We ran DFT-PBEsol on TaRhCoCu in F4̄3m and found that its elastic constant C44 is 123.8 GPa and its Poisson's ratio (Hill) is 0.408.

We ran EAM (force field) on Pt₃CuAl₂ in P3m1 (remark: doubtful: it relaxed to a cell whose proportions differ from the given one's by over 8%) and found that its elastic constant C44 is 37.40 GPa, its Poisson's ratio (Hill) is 0.373, its longitudinal wave velocity of the polycrystalline aggregate is 4.160 km s⁻¹, its speed of sound (shear waves, polycrystal) is 1.871 km s⁻¹ and its Debye temperature (elastic) is 257.0 K.

When Ti2VAg in P42/mmc is calculated with PET-MAD-S 1.6 (machine-learned potential), the elastic constant C44 is 41.24 GPa, the Poisson's ratio (Hill) is 0.324, the longitudinal wave velocity of the polycrystalline aggregate is 5.473 km s⁻¹, the speed of sound (shear waves, polycrystal) is 2.794 km s⁻¹ and the Debye temperature (elastic) is 371.0 K.

We ran DFT (LDA) on RuPtP in F-43m and found that its elastic constant C44 is 60.87 GPa, its Poisson's ratio (Hill) is 0.336, its longitudinal wave velocity of the polycrystalline aggregate is 5.651 km s⁻¹, its speed of sound (shear waves, polycrystal) is 2.806 km s⁻¹ and its Debye temperature (elastic) is 387.9 K.

When MgZrIrIn in F-43m is calculated with DFT (LDA), the elastic constant C44 is 102.4 GPa and the Poisson's ratio (Hill) is 0.339.

When La₂MnO₂ in I4/mmm is calculated with PET-OMat-S (machine-learned potential) (remark: not the ground state; doubtful: it relaxed to a cell whose proportions differ from the given one's by over 8%), the elastic constant C44 is 22.39 GPa, the Poisson's ratio (Hill) is 0.205, the longitudinal wave velocity of the polycrystalline aggregate is 3.624 km s⁻¹, the speed of sound (shear waves, polycrystal) is 2.208 km s⁻¹ and the Debye temperature (elastic) is 249.9 K.

We ran SevenNet-l3i5 (machine-learned potential) on BiAlO₂S in P4mm and found that its elastic constant C44 is 31.72 GPa, its Poisson's ratio (Hill) is 0.310, its longitudinal wave velocity of the polycrystalline aggregate is 4.978 km s⁻¹, its speed of sound (shear waves, polycrystal) is 2.612 km s⁻¹ and its Debye temperature (elastic) is 348.5 K.

When Cs₂Ca₂SbBi in P4mm is calculated with SevenNet-0 (machine-learned potential) (remark: doubtful: it relaxed to a cell whose proportions differ from the given one's by over 8%), the elastic constant C44 is 9.85 GPa, the Poisson's ratio (Hill) is 0.301, the longitudinal wave velocity of the polycrystalline aggregate is 2.773 km s⁻¹, the speed of sound (shear waves, polycrystal) is 1.479 km s⁻¹ and the Debye temperature (elastic) is 137.5 K.

We ran PET-MAD-S 1.6 (machine-learned potential) on ZrAl₂Si₂ in P3̄m1 and found that its elastic constant C44 is 64.68 GPa, its Poisson's ratio (Hill) is 0.347, its longitudinal wave velocity of the polycrystalline aggregate is 6.313 km s⁻¹, its speed of sound (shear waves, polycrystal) is 3.059 km s⁻¹ and its Debye temperature (elastic) is 389.4 K.

We ran PET-MAD-S 1.6 (machine-learned potential) on TiVTa₆ in P4/mmm and found that its elastic constant C44 is 53.99 GPa, its Poisson's ratio (Hill) is 0.367, its longitudinal wave velocity of the polycrystalline aggregate is 3.694 km s⁻¹, its speed of sound (shear waves, polycrystal) is 1.692 km s⁻¹ and its Debye temperature (elastic) is 218.8 K.

We ran AM05 on W3Rh in Pm-3m and found that its elastic constant C44 is 153.8 GPa, its Poisson's ratio (Hill) is 0.363, its longitudinal wave velocity of the polycrystalline aggregate is 4.996 km s⁻¹, its speed of sound (shear waves, polycrystal) is 2.318 km s⁻¹ and its Debye temperature (elastic) is 315.4 K.

When Zr₂N in P4₂/mnm is calculated with PET-OMAD-S (machine-learned potential), the elastic constant C44 is 108.6 GPa and the Poisson's ratio (Hill) is 0.265.

We ran MACE-MPA-0 (machine-learned potential) on K₃Au₂Br in P4/mmm and found that its elastic constant C44 is 9.17 GPa, its Poisson's ratio (Hill) is 0.211, its longitudinal wave velocity of the polycrystalline aggregate is 2.306 km s⁻¹, its speed of sound (shear waves, polycrystal) is 1.396 km s⁻¹ and its Debye temperature (elastic) is 144.2 K.

When V₈Ir in I4/mmm is calculated with MACE-MPA-0 (machine-learned potential), the elastic constant C44 is 54.83 GPa, the Poisson's ratio (Hill) is 0.359, the longitudinal wave velocity of the polycrystalline aggregate is 6.048 km s⁻¹, the speed of sound (shear waves, polycrystal) is 2.836 km s⁻¹ and the Debye temperature (elastic) is 399.4 K.

When Co₂Ge₂STe₃ in R3m is calculated with SevenNet-0 (machine-learned potential), the elastic constant C44 is 7.07 GPa, the Poisson's ratio (Hill) is 0.422, the longitudinal wave velocity of the polycrystalline aggregate is 2.720 km s⁻¹, the speed of sound (shear waves, polycrystal) is 0.998 km s⁻¹ and the Debye temperature (elastic) is 119.5 K.

We ran SevenNet-0+D3(BJ) (machine-learned potential) on YHfSbO₆ in P312 and found that its elastic constant C44 is 73.01 GPa, its Poisson's ratio (Hill) is 0.305, its longitudinal wave velocity of the polycrystalline aggregate is 5.855 km s⁻¹, its speed of sound (shear waves, polycrystal) is 3.102 km s⁻¹ and its Debye temperature (elastic) is 435.5 K.